Computed values

[PBEsol] α-Al2O3 [R-3c], C on O's site, charge +4, C relaxed off the site, like an interstitial beside a vacancy: on-site force constant of C (softest direction) = 10.0 eV/Å², on-site force constant of C (intermediate direction) = 39.5 eV/Å², on-site force constant of C (stiffest direction) = 44.4 eV/Å²
[r²SCAN with semicore states] InGaZnO4 quenched into the amorphous state at 3 K ps⁻¹, O atom (bonded to 1 In, 1 Ga and 1 Zn at 1.80 to 2.02 Å), pristine structure from quench run 5 (remark: such values missed their lab check; a learned potential made the glass): quadrupole coupling C_Q of ¹⁷O = 5.48 MHz
[ωB97M-V//PBE0-D3(BJ)] the gas-phase reaction GeF4(C2H4) → GeF4 + C2H4 (remark: not checked against measurements; a ligand is only loosely held): bond dissociation enthalpy at 298 K = 9.7 kJ/mol, Gibbs energy of reaction at 298 K and 1 bar = -20 kJ/mol, Gibbs energy of reaction at 500 K and 1 bar = -44 kJ/mol, Gibbs energy of reaction at 700 K and 1 bar = -67 kJ/mol
[HISS] diamond cubic Si [Fd-3m, No. 227], substitutional yttrium, net magnetization 1 μB (q = 0), 0 μB (q = -1) (remark: this method missed its lab check): transition level above valence band (0/-1) = 0.74 eV, transition level below conduction band (0/-1) = 0.67 eV
[rev-vdW-DF2] the reaction CH2C(C)CH2O* → CH2C(C)CHO* + H* on Ru(10-15) (remark: this method missed its lab check): activation barrier from the adsorbed reactant = 0.73 eV
[RPBE//rev-vdW-DF2] MoO2Cl2 on NH-precovered Mo(110) (10.7 NH/nm²), supercell area of 1.12 nm² (remark: the same calculation in rev-vdW-DF2 missed its lab check on clean surfaces; the layer rearranges into a higher form than its reference, and a lower one may exist; it may split as it lands): change in adsorption energy from the clean surface (positive if weaker) = 2.44 eV
[LC-ωPBE-D3(BJ)/SMD//B3LYP-D4] aqueous wet-etch step in which two HF together break the Mo-O bond of the MoO3 model MoO2(OH)-OMoO2OH, 3 additional explicit water molecules, 1 M preassociated etchant, incoming ligand binds to the metal first (remark: this method missed its lab check; the change with temperature is unreliable; the metal has fewer neighbors than in many solids, so may react far more easily than its film; the metal may hold too few waters; ωB97M-V's barriers on metals are below measured ones; forms with a further bridge, which can be much lower, were left out): log10 of the Eyring rate per bond in s⁻¹ (80 °C, 1 mol/L of preassociated etchant) = 5.6
[rev-vdW-DF2//r²SCAN+rVV10] initially bare monoclinic HfO2(-111), after replacing 10.7 O per nm² by S, reaction O(surface) + H2S(g) → S(surface) + H2O(g), 1.31 nm² cell (remark: not checked against measurements; a rebuilt layer, which a real surface needn't reach): mean reaction energy (from zero up to this coverage) = 0.52 eV, mean reaction energy (from 6.9 per nm² up to this coverage) = 0.92 eV
[r²SCAN molecular dynamics] SiC [P63mc, No. 186], Si primary knock-on atom (PKA), 4H structure, one of the nonequivalent lattice sites, 4-fold coordinated by C, 192-atom simulation cell, T = 0 K, initial velocity along [-0.2 -0.8 1 0.35] at 54° to a nearest-neighbor direction, aimed 0.7 Å wide of the Si atom 4.3 Å ahead (remark: not checked against measurements; from the kinematics of one head-on collision with a free atom): minimum H ion energy to give the threshold recoil (for any lasting damage) = 482 eV, minimum He ion energy to give the threshold recoil (for any lasting damage) = 148 eV, minimum B ion energy to give the threshold recoil (for any lasting damage) = 80.4 eV, minimum F ion energy to give the threshold recoil (for any lasting damage) = 67.0 eV, minimum Ar ion energy to give the threshold recoil (for any lasting damage) = 66.5 eV, minimum As ion energy to give the threshold recoil (for any lasting damage) = 81.3 eV
[r²SCAN+rVV10] Ag on free-standing pristine 1L 1H-MoS2 under +2% biaxial strain (tensile), relaxed adsorption geometry (remark: the spin state depends on the k-mesh): Hirshfeld moment of Ag = 0.09 μB, net spin moment = 1 μB
[scalar-relativistic LDA] indium–mercury neutral-atom pair in isolation, lowest electronic state found, relative to the separated-atom limit (remark: not checked against measurements): interaction energy (1.5 Å apart) = 38.54 eV, interaction energy (1.6 Å apart) = 24.87 eV, interaction energy (1.8 Å apart) = 10.06 eV, interaction energy (2 Å apart) = 3.689 eV, interaction energy (2.2 Å apart) = 0.982 eV, interaction energy (2.4 Å apart) = -0.118 eV
[r²SCAN+rVV10] SiH4 adsorbed on a free monolayer of MoS2, with one top S in 16 missing, coverage 0.72 per nm², intact: net Bader charge on the adsorbate = 0.00 e, vacuum level shift on adsorption = 0.00 eV
[ωB97M-V//r²SCAN+rVV10] amorphous WO3 with 4.1 OH per nm² (a model of tungsten's native oxide), reaction OH* + BuPO3H2 → O2P(OH)Bu* + H2O (BuPO3H2 = butylphosphonic acid), 1.46 nm² cell (remark: r2SCAN+rVV10 missed its lab check on barriers; from a constrained structure, not a true saddle; one patch of a glass that a learned potential made): activation barrier (from the adsorbed state) = 1.05 eV, transition-state energy (relative to the separated reactants) = -0.51 eV
[r²SCAN+rVV10] amorphous SiO2 with 4.1 OH/nm², band of the Si-O stretch of O bonded to two Si (mixed with the O-Si stretch of SiH3 bonded to O; umbrella of SiH3 bonded to O; one mode per cell) at the reacting site before the step O-H* + O-SiH3* → (O)2SiH2* + H2 (earlier: SiH3(NiPr2) binds at O-H and loses NiPr2 as HNiPr2), 1.5 nm² surface cell (remark: not checked against measurements; one small patch, and a learned potential made the glass): infrared intensity (per cell, field normal to the surface) = 28 km/mol
[harmonic transition-state theory on optB88-vdW//rev-vdW-DF2] the reaction Ir(C2H4)2(acac)* + O* → Ir(CH3C(O)CC(CH3)O)(C2H4)2* + OH* on Ir(111), acac: acetylacetonate (remark: the same calculation in rev-vdW-DF2 missed its lab check on barriers; the barrier may be too low, as DFT didn't follow the whole path): log10 of the forward rate constant in s⁻¹ (200 °C, per site at unit coverages) = -0.8, log10 of the forward rate constant in s⁻¹ (300 °C, per site at unit coverages) = 1.7, log10 of the forward rate constant in s⁻¹ (400 °C, per site at unit coverages) = 3.5, log10 of the backward rate constant in s⁻¹ (300 °C, per site at unit coverages) = 0.0
[r²SCAN+rVV10] H-passivated Ge(001)-(2×1) with +1.5% biaxial in-plane strain, reaction H* + H* → H2(g) (recombinative desorption) at the two atoms of one dimer (Ge-H and Ge-H), 2.64 nm² supercell (remark: this method missed its lab check on barriers): activation barrier = 2.10 eV, reverse barrier (from the adsorbed products) = 0.75 eV